DFT results

## BaCaLa2Rh (space group P2/m, No. 10), calcium-site cadmium, 1 in 6
HSE results
substitution energy: -0.21 eV

## WMn2Ga (110) surface (space group Fm-3m, No. 225), 8.3 Å film
r²SCAN results
magnetic moment: 1.41 μB/atom

## ordered Sr0.5Ca0.5CrO4 (space group I-4m2, No. 119), neutral oxygen monovacancy (site 1 of 2), 36-atom cell
DD-r2SCANH results
calculated widest gap near the Fermi level: 3.955 eV
calculated gap between filled and empty levels: 3.955 eV
net spin moment of the cell: 2 μB
largest spin moment on one atom: 1.006 μB

## body-centered tetragonal Sn (space group I4/mmm, No. 139)
LDA results
density of states within about 0.2 eV of the Fermi level: 0.532 states/eV per atom
mean Fermi velocity: 15.01 10⁵ m/s

## In4N3As (space group Pmm2, No. 25), indium-site silicon (next to 2 N), 1 in 16
r²SCAN results
substitution energy: -0.60 eV

## In4NP2As (space group P1), Fe substituting for In (site 3 of 4), 1 in 16
mBEEF results
remark: doubtful: it includes the strain energy of another functional's geometry
substitution energy: 1.40 eV

## MoPt (101) surface (space group P4/mmm, No. 123), 11.3 Å film
HSE results
remark: doubtful: it includes the strain energy of another functional's geometry
surface energy: 2.50 J/m2

## Zn4SSeTe2 (space group P-4m2)
r²SCAN results
volume: 24.7 Å³/atom

## Hf3N (space group R-3c, No. 167), hafnium-site zirconium, 1 in 24
r²SCAN results
lattice constant a: 5.565 Å
lattice constant c: 15.54 Å
mean distance from the doped site to its 2 nearest neighbours: 2.263 Å
change in volume per atom: 0.217 %

## RbLiRuF6 (space group P312), (11-20) surface, 5.3 Å film
HSE results
remark: doubtful: the run may have ended in a false, metastable or unconverged electronic or spin state
largest spin moment on one atom: 1.102 μB

## ordered Sn0.875Ge0.125O (space group P4mm, No. 99)
r2SCAN+rVV10 results
lattice constant a: 5.330 Å
lattice constant c: 9.438 Å

## Cu5Al2Si (space group I4/mmm), (100) surface, 5.6 Å film
MACE-MPA-0 (machine-learned potential) results
surface energy: 1.11 J/m2